- (11$\bar{2}$0)-oriented Mn$_2$Ni$_8$Ga$_3$Al$_2$Si surface in R$\bar{3}$m: DFT (r2SCAN) surface energy 1.6 J/m²
- PaSn$_4$ in I4/m: DFT (PBEsol) shear modulus 35 GPa, Young's modulus 92 GPa
- AcHO in F$\bar{4}$3m: DFT (r2SCAN) density 7.88 g/cm³, energy above competing phases 13 meV/atom, cohesive energy 5.25 eV/atom
- Ca$_3$SnI$_2$ in P$\bar{3}$m1: r2SCAN+rVV10 energy of formation -1.1 eV per atom
- (041)-oriented NbTe$_5$ surface in Cmcm: r2SCAN+rVV10 surface energy 0.2 J/m²
- (001)-oriented InAl$_4$Bi$_2$Sb$_3$ surface in I$\bar{4}$m2: r2SCAN+rVV10 surface energy 0.6 J/m²
- Cu$_2$ZnO$_4$ in I4$_1$/amd, temperature: 300: r2SCAN+U lattice thermal conductivity in its best direction at 300 K by the Boltzmann equation in r2SCAN+U 32.76 W/(m K), mean lattice thermal conductivity with one isotope of each element at 300 K by the Boltzmann equation in r2SCAN+U 25.26 W/(m K), share of the heat-carrying phonons' scattering that is by four-phonon collisions at 300 K by the Boltzmann equation in r2SCAN+U 7.2 %, free path beyond which half of the heat is carried at 300 K by the Boltzmann equation in r2SCAN+U 46.7 nm, lattice thermal conductivity along a at 300 K by the Boltzmann equation in r2SCAN+U 32.76 W/(m K), lattice thermal conductivity along b at 300 K by the Boltzmann equation in r2SCAN+U 32.76 W/(m K)
- Zr4B2BiS in P-6m2: DFT (r2SCAN) net moment 0.0 μB per atom
- Cu$_2$MgMn$_3$O$_8$ in R$\bar{3}$m: r2SCAN+U net moment 0.6 μB per atom [measured: CuMg0.5Mn1.5O4 (alloy, spinel, Fd-3m): saturation moment per atom = 0.546 μB (4.2 K, treated at 700 C in N2, cooled very slowly)]
- KTiO$_2$ in R$\bar{3}$m: DFT (r2SCAN) bulk modulus 113 GPa
- Sc5HfIr12Al6 in P-3m1: DFT (r2SCAN) density 13.22 g/cm³, energy above competing phases 14 meV/atom, cohesive energy 6.64 eV/atom, states at Fermi level 0.30 per eV per atom
- NaCuO$_2$ in Pnma, temperature: 300: Boltzmann equation in r2SCAN+U mean lattice thermal conductivity at 300 K by the Boltzmann equation in r2SCAN+U 13.70 W/(m K), lattice thermal conductivity in r2SCAN+U at 300 K in the worst direction 3.64 W/(m K), ratio of the lattice thermal conductivity in r2SCAN+U at 300 K in the best direction to that in the worst 9.1, mean width of the phonons, as a share of their frequency, in r2SCAN+U at 300 K 2.0 %, share of the lattice thermal conductivity that is tunnelling between modes at 300 K by the Boltzmann equation in r2SCAN+U 2.67 %
- Sc3BiN in Pm-3m: DFT (r2SCAN) bulk modulus 108 GPa
- NaSnB$_6$ in Cmce: DFT (r2SCAN) net moment 0.0 μB per atom
- LaDyO$_3$ in P3m1: hybrid DFT (HSE06) (remark: 4f levels left out) calculated least direct gap 5.96 eV
- MgZnGe$_3$Te$_5$ in R3m: hybrid DFT (HSE06) calculated band gap 1.4 eV
- LaC$_6$ in P6/mmm: DFT (r2SCAN) net moment 0.0 μB per atom
- Cs2Hg3NiO6 in R-3, temperature: 300: Boltzmann equation in PET-MAD, on a structure that the potential relaxed and DFT didn't share of the lattice thermal conductivity that is tunnelling between modes at 300 K by the Boltzmann equation in a learned potential 10.05 %, share of the heat-carrying phonons' scattering that is by four-phonon collisions at 300 K by the Boltzmann equation in a learned potential 13.1 %, free path beyond which half of the heat is carried at 300 K by the Boltzmann equation in a learned potential 14.3 nm, lattice thermal conductivity along a at 300 K by the Boltzmann equation in a learned potential 1.16 W/(m K), lattice thermal conductivity along b at 300 K by the Boltzmann equation in a learned potential 1.16 W/(m K), lattice thermal conductivity along c at 300 K by the Boltzmann equation in a learned potential 2.33 W/(m K)
- Lu$_2$HfN$_3$ in P$\bar{3}$m1: DFT (r2SCAN) energy of formation -2.0 eV per atom
- ScZrInN in P63mc: DFT (r2SCAN) shear modulus 87 GPa, Young's modulus 211 GPa
- Li$_2$CaO$_2$ in P$\bar{3}$m1: DD-RSH-CAM calculated excess of the least direct gap over the band gap by DD-RSH-CAM 0.00 eV
- (010)-oriented AlNbO$_3$ surface in Pmn2$_1$: DFT (r2SCAN) ionization potential 6.9 eV
- Th$_4$As$_5$S$_3$ in P4mm: r2SCAN+rVV10 width of the hyperbolic range of photon energy 0.88 eV, chroma C* 8, lightness L* 63, redness a* 4, yellowness b* -7, least plasma energy over polarisations 0.43 eV
- SrB$_2$O$_4$ in Pbcn: G0W0@r2SCAN (with r2SCAN's spin-orbit coupling added) calculated least direct gap by G0W0 with spin-orbit coupling 8.33 eV, calculated excess of the least direct gap over the band gap by G0W0 with spin-orbit coupling 0.08 eV